{"formula": "Ag8In", "sg": "I4/mmm", "case": "(110) surface plane", "xc": "DFT (r2SCAN)", "surface energy [J m-2]": 0.9}
{"formula": "AgZnInSe3", "sg": "C2221", "case": "(201) surface plane", "xc": "r²SCAN+rVV10", "remark": "perhaps lowered by a distortion", "surface energy [J m-2]": 0.5}
{"formula": "TiSn4O10", "sg": "P-421m", "case": "(100) surface plane", "xc": "r²SCAN+rVV10", "surface energy [J m-2]": 1.6}
{"formula": "La2Y2O", "sg": "P4/mmm", "case": "(111) surface plane", "xc": "r²SCAN+rVV10", "surface energy [J m-2]": 1.1}
{"formula": "Ba2CrNbO6", "sg": "P63/mmc", "case": "(10-12) surface plane", "xc": "r²SCAN+U", "remark": "perhaps lowered by a distortion", "surface energy [J m-2]": 1.4}
{"formula": "Sr2RuN2", "sg": "I4/mmm", "case": "(110) surface plane", "xc": "DFT (r2SCAN)", "surface energy [J m-2]": 0.6}
{"formula": "chalcopyrite BeSnAs2", "sg": "I-42d", "case": "(116) surface", "xc": "r²SCAN+rVV10", "surface energy [J m-2]": 1.0}
{"formula": "BaCa2P2", "sg": "P-3m1", "case": "(0001) surface plane", "xc": "DFT (r2SCAN)", "surface energy [J m-2]": 0.6}
{"formula": "Sb3O4F", "sg": "P2/c", "case": "(210) surface", "xc": "DFT (r2SCAN)", "surface energy [J m-2]": 0.2}
{"formula": "Nb4Co4Si7", "sg": "I4/mmm", "case": "(100) surface plane, no spin", "xc": "DFT (r2SCAN)", "surface energy [J m-2]": 2.3}
{"formula": "LuZnGaO4", "sg": "R3m", "case": "(10-11) surface plane", "xc": "DFT (r2SCAN)", "surface energy [J m-2]": 1.1}
{"formula": "YMg2Cr3S8", "sg": "R-3m", "case": "(01-12) surface", "xc": "DFT (r2SCAN)", "surface energy [J m-2]": 0.6}
{"formula": "Ba3SiO5", "sg": "I4/mcm", "case": "(101) surface", "xc": "DFT (r2SCAN)", "surface energy [J m-2]": 0.8}
{"formula": "NbI2Cl2", "sg": "Immm", "case": "(031) surface plane", "xc": "r²SCAN+rVV10", "surface energy [J m-2]": 0.1}
{"formula": "ScZr2Ga2", "sg": "P4/mbm", "case": "(110) surface plane", "xc": "DFT (r2SCAN)", "surface energy [J m-2]": 1.9}
{"formula": "CaPtGe", "sg": "Pnma", "case": "(101) surface plane", "xc": "DFT (r2SCAN)", "surface energy [J m-2]": 0.8}
{"formula": "Ge5Te6", "sg": "C2/c", "case": "(021) surface", "xc": "DFT (r2SCAN)", "surface energy [J m-2]": 0.2}
{"formula": "CuMgInTe3", "sg": "C2221", "case": "(201) surface plane", "xc": "DFT (r2SCAN)", "surface energy [J m-2]": 0.4}
{"formula": "LaPdSb", "sg": "P63/mmc", "case": "(10-12) surface", "xc": "r²SCAN+rVV10", "surface energy [J m-2]": 1.0}
{"formula": "BeSnP2", "sg": "I-42d", "case": "(100) surface plane", "xc": "DFT (r2SCAN)", "surface energy [J m-2]": 1.0}
{"formula": "Cs2Li2TiO4", "sg": "P-1", "case": "(010) surface plane", "xc": "DFT (r2SCAN)", "surface energy [J m-2]": 0.4}
{"formula": "K2MnCr2S6", "sg": "C2/m", "case": "(130) surface plane", "xc": "DFT (r2SCAN)", "surface energy [J m-2]": 0.5}
{"formula": "olivine-type Ca2SiSe4", "case": "(121) surface plane", "xc": "r²SCAN+rVV10", "surface energy [J m-2]": 0.6}
{"formula": "Sc3Al5O12", "sg": "Ia-3d", "case": "(110) surface", "xc": "DFT (r2SCAN)", "surface energy [J m-2]": 2.3}
{"formula": "InGa3As4", "sg": "P-43m", "case": "(210) surface plane", "xc": "r²SCAN+rVV10", "surface energy [J m-2]": 1.0}
{"formula": "La4Al2O9", "sg": "P21/c", "case": "(20-1) surface plane", "xc": "DFT (r2SCAN)", "surface energy [J m-2]": 1.1}
{"formula": "Ba6HfO8", "sg": "Fm-3m", "case": "(511) surface plane", "xc": "DFT (r2SCAN)", "surface energy [J m-2]": 0.6}
{"formula": "hexagonal InGaO3", "sg": "P63/mmc", "case": "(10-11) surface plane", "xc": "DFT (r2SCAN)", "surface energy [J m-2]": 1.4}
{"formula": "In5Bi3", "sg": "I4/mcm", "case": "(110) surface plane", "xc": "r²SCAN+rVV10", "surface energy [J m-2]": 0.5}
{"formula": "Zn4BeS5", "sg": "I-4", "case": "(312) surface plane", "xc": "DFT (r2SCAN)", "surface energy [J m-2]": 0.6}
{"formula": "Rb2AlH2F3", "sg": "Cmmm", "case": "(021) surface plane", "xc": "DFT (r2SCAN)", "surface energy [J m-2]": 0.3}
{"formula": "Tb2SnSe4", "sg": "P2/m", "case": "(001) surface", "xc": "DFT (r2SCAN)", "remark": "may be polar", "surface energy [J m-2]": 0.7}